Calculations on a sheet of C in R-3m (2 layers) with optB86b-vdW (remark: without LO-TO splitting) yield a top zone-centre optical mode of 1568 cm⁻¹.
Calculations on a nanosheet of ordered W0.5Mo0.5Te2 in No. 51 (1 ML) with PBE0@PBE yield a calculated electronic band gap of 2.26 eV.
Calculations on MnCo2Ni in Pmm2 with SevenNet-0 (machine-learned potential) yield a heat of formation of 0.04 eV per atom.
With RPBE, we obtain for VOCl in No. 59 a magnetic moment of 0.67 μB per atom.
With r2SCAN+rVV10, we obtain for Hf5Al2C3 in No. 166 a density of states within about 0.4 eV of the Fermi energy of 0.265 states/eV per atom.
With PBE+D3(BJ), we obtain for ordered In0.5Ga0.5S0.5Se0.5 in No. 186 a unit-cell edge length a of 3.802 angstrom, a lattice parameter c of 16.15 angstrom, a mass density of 4.856 g/cm³, a nearest-neighbor distance averaged over all atoms of 2.512 angstrom and a mean spacing of neighbouring layers of 8.075 angstrom.
With HSE06@PBE, we obtain for a (11-20) film of B2NP (about 7 Å thick (on the ordered crystal's own axes), with As for the outermost P) a calculated electronic band gap of 1.12 eV.
With GGA-PBE, we obtain for substitutional platinum on the copper site (PtCu) in MgCuAs in No. 129 (site fraction 1/8) (remark: doubtful) a density of states within about 0.4 eV of the Fermi energy of 0.167 states/eV per atom.
With r²SCAN, we obtain for a neutral missing lithium atom (VLi) in KLiMnO2 in No. 12 (supercell size: 30 atoms) a total magnetic moment per cell of 29 Bohr magnetons and a largest on-site spin moment of 4.227 Bohr magnetons.
Calculations on a (001) slab of MoCrSi2 in No. 4 (thickness t = 4.7 Å) with r2SCAN+rVV10 yield a density of states within about 0.2 eV of the Fermi energy of 0.794 states/eV per atom.
With GGA-PBEsol, we obtain for ordered In0.75Ga0.25As0.5Sb0.5 in No. 6 a density of states within about 0.4 eV of the Fermi energy of 0.392 states/eV per atom.
Calculations on a (100) slab of orthorhombic NiSi in No. 62 (thickness t = 5.1 Å) with GGA-PBEsol yield a work function Φ of 4.96 eV. When NiSi (Pnma) is measured, the work function is 4.82 eV.